Calculated properties

The band of the O-C stretch of CH3 bonded to O (mixed with the Si-O stretch of O bonded to C and Si; 8 modes per cell) on α-cristobalite SiO₂(101) with a surface OCH₃ density of 4.9 nm⁻² (1.6 nm² cell) was studied in rev-vdW-DF2 (remark: such values missed their lab check in r2SCAN+rVV10), where its intensity-weighted average harmonic wavenumber equals 1102 1/cm.
The reaction GeCl3* + H* → GeCl2* + HCl(g) (elimination from an adsorbed fragment; the group's Cl leaves with the other site's H) at neighbouring atoms of two dimers in one row (Ge-GeCl3 and Ge-H) on silicon (001)-2x1 passivated with hydrogen except at the sites involved (2.36 nm² cell) was studied in r²SCAN+rVV10 (remark: not checked against measurements; the path ends above the lowest product, and the step's own rise may be far lower; the path's product lies well above the lowest), where its overall ΔE‡ including the desorption step (greatest rise from any state to any that follows it) equals 2.35 eV.
Within r²SCAN+rVV10, the removal of one surface atom as AsCl3(g) on Cl-adsorbed GaAs(110) (θ = 8.9 Cl/nm², initially adsorbate-free surface) (1.35 nm² cell) (remark: not checked against measurements; a rebuilt layer, which a real surface needn't reach; an upper bound) is found to have a lowest removal energy found among the sites, with any ligands supplied by the surface of 2.94 eV.
The Mg–Be complex (Mg_Al–Be_Al) in wurtzite aluminum nitride (space group #186) (charge 0, spin 1, about C1 symmetry, nucleus: Al with 4 N at 1.87 to 1.90 Å, 1.88 Å from the atom with the most spin) was studied in HSE06 hybrid DFT, where its ²⁷Al quadrupolar coupling constant equals 4.73 MHz, its asymmetry parameter of the electric-field-gradient (EFG) tensor equals 0.28, its net unpaired spin inside the atomic Voronoi polyhedron equals -0.002 electrons, its atomic s spin population ρ_s (PAW sphere) equals -0.003 electrons, its atomic p spin population ρ_p (PAW sphere) equals -0.005 electrons and its d contribution to the site's PAW-sphere spin magnetisation equals 0.004 electrons.
An In atom (bonded to 6 O; 3.90 Å from the defect) at interstitial H (charge -1; as H on metal; nearest metals In at 1.7 Å, Ga at 2.7 Å, In at 2.8 Å, Ga at 2.8 Å and Ga at 3.4 Å) in a-InGaO (In:Ga = 1:1) was studied in r2SCAN meta-GGA (remark: such values missed their lab check, which had only other elements; a learned potential made the glass; usually not the lowest form at this charge), where its ¹¹⁵In quadrupolar coupling constant C_Q equals 134 MHz and its EFG tensor asymmetry equals 0.49.
Mn on Ga's site next to Zn on Ga's site in wurtzite GaN (space group P63mc) (charge +1, spin 1, about Cs symmetry, nucleus: Mn with 4 N at 1.75 to 1.83 Å, part of the defect and with the most spin) was studied in PBEsol on HSE06 geometries (remark: transition-metal guests' couplings missed their lab check; the orbital term is left out, and may be large), where its ⁵⁵Mn Fermi contact parameter equals -84.3 MHz and its ⁵⁵Mn dipolar HFC constant (A∥ − A_iso)/2 equals -13.2 MHz.
An O atom (bonded to 2 In and 2 Zn; 2.88 Å from the defect) at interstitial H (charge +1; as a hydroxyl; nearest metals In at 2.7 Å, In at 2.8 Å, Zn at 2.8 Å, Zn at 2.8 Å and Ga at 3.1 Å) in non-crystalline In–Ga–Zn oxide with [In]:[Ga]:[Zn] = 2:1:3 was studied in r2SCAN meta-GGA (remark: not checked against measurements; a learned potential made the glass; includes a lasting rearrangement of the glass; without the cell's charged background, about 0.2 eV higher per unit of positive charge; with the core hole its sign may differ), where its initial-state oxygen 1s core-electron binding energy minus its mean value in the film without defects equals 0.08 eV and its ΔE_B(O 1s, initial state) with respect to the same site in the defect-free cell equals 0.08 eV.
the thermal ALD cycle MoOF₄ / purge / CH₃CH(CH₃)OH / purge for Mo on Mo(110) (doses: 10 Pa for 2 s then 100 Pa for 10 s, with 5 s purges) was studied in a mean-field microkinetic model on RPBE//rev-vdW-DF2 (worse than guessing on published processes) (remark: this model missed its lab check; saturation is unsure, as dense layers rebuild the surface; no growth of Mo, with solid MoF3 favoured; that may be false, as this functional puts deposition too far uphill), where its net Mo atom uptake per ALD cycle at 300 °C equals 0.00 atoms/nm².
The band of the antisymmetric N-H stretch of hydrogen-bonded NH2 bonded to Si (mixed with the antisymmetric N-H stretch of weakly hydrogen-bonded NH2 bonded to Si; one mode per cell) at the reacting site after the step Ru(dmbd)(CO)3 → Ru(dmbd)(CO)2* + CO (dmbd = 2,3-dimethylbutadiene) on β-Si₃N₄(0001) with surface densities of 6.0 nm⁻² for NH₂ and 6.0 nm⁻² for NH (1.5 nm² cell) was studied in DFT (PBEsol) (remark: the product may have lower forms), where its mean bond distance of the stretching bonds equals 1.021 Å.
The band of the skeletal bend at N bonded to two C and two Cu (mixed with the antisymmetric Cu-N stretch of N bonded to two C and two Cu; the lower in wavenumber of 2 such; one mode per cell) at the reacting site after the step SiMe3(NMe2) → SiMe3* + NMe2* on bare Cu(111) (0.9 nm² cell) was studied in r²SCAN+rVV10 (remark: not checked against measurements; the product may have lower forms), where its per-cell infrared absorption intensity for light polarized normal to the surface equals 0.0 km/mol.
Within HSE06 (relaxed in HSE06), an interstitial O2 molecule in amorphous Ga-Zn oxide (Ga:Zn = 2:1) (remark: a learned potential made the glass; not checked against measurements, and a related check on crystals missed) is found to have a std. dev. of the (0/-2) CTL over sites bordering voids of 0.32 eV, a std. dev. of the (0/-1) CTL over sites bordering voids of 0.44 eV and a std. dev. of the (-1/-2) CTL over sites bordering voids of 0.32 eV.
Within r²SCAN+rVV10//rev-vdW-DF2, the reaction 1/2 [ScBr3]2(g) + 5/2 SiH3N(CH3)2(g) → ScSi(s) + 5/2 CH3NCH2(g) + 3/2 SiBr2(g) + 5 H2(g) (remark: this method missed its lab check, putting depositions too far uphill) is found to have an electronic reaction energy ΔE_r of 7.87 eV, a Gibbs reaction energy at 200 °C, all gases at 1 bar each of 3.57 eV, a Gibbs reaction energy at 300 °C, all gases at 1 bar each of 2.82 eV and a Gibbs reaction energy at 400 °C, all gases at 1 bar each of 2.06 eV.